monoclinic ordered In₀.₇₅Ga₀.₂₅N (Pm), Cd_Ga center, site fraction 1/4; DFT-PBEsol; lattice constant a 5.616 Å; unit cell dimension b 3.472 Å; unit-cell edge length c 5.989 Å; mean dopant–neighbour distance over the 4 closest atoms 2.245 Å; change in cell volume per atom 1.946 %
(101̄0)-oriented rhombohedral ordered Sc₀.₅Ga₀.₅N surface (R3̄m), film thickness 5.4 Å; SCAN (remark: doubtful: it includes the strain energy of another functional's geometry); E_surf 1.6 J/m^2
monoclinic NbTa₂C₃ (C2/m); PET-OMAD-S (machine-learned potential); ΔEf -0.7 eV atom⁻¹
(100)-oriented orthorhombic BiSrO₂I surface (Cmcm), film thickness 5.9 Å; DFT-PBE; EA 3.6 eV
A15 AlMo₃ (Pm3̄n), Mn_Al center, 25% Mn substitution; DFT-PBE; N(E) within ~0.4 eV of EF 0.631 states/eV per atom; spin polarisation near the Fermi level 15.77 %; net spin magnetisation per cell 3.185 Bohr magnetons; largest local spin magnetic moment μ_spin 2.689 Bohr magnetons
(111)-oriented cubic Ni surface (Fm3̄m), film thickness 4.1 Å; DFT-PBE; E_surf 1.9 J/m^2; vs lab value: Ni (Fm-3m): mean surface energy = 2.28 J/m²
(112̄0)-oriented trigonal ordered Mg₀.₅Zn₀.₅O surface (P3m1), film thickness 4.9 Å; PBEsol+D3; ionization potential (IP) 5.4 eV
monoclinic Mo₃WTa (Cm); EAM (force field) (remark: without LO-TO splitting); ω_max(Γ) 263 cm-1
(010)-oriented monoclinic Zn₂CdSSe₂ surface (Cm), film thickness 4.1 Å; DFT (LDA); ionization potential (IP) 6.1 eV
InAg, film, in (100) orientation,, thickness t ≈ 7 Å (ordered-cell indices), Ga substitution at the outermost In sites; DFT-r2SCAN; calculated VBM–CBM gap 0.0 eV
orthorhombic GaIn₂AlAs₂Sb₂ (Pmm2); DFT-r2SCAN; calculated VBM–CBM gap 0.2 eV
trigonal Ta₂SrBa₃O₉ (P3̄m1), V_O (q = 0) center (6-fold site), 30 atoms/cell; mBJ; calculated widest band gap in the vicinity of the Fermi level 2.847 eV; calculated highest occupied to lowest unoccupied eigenvalue gap 1.190 eV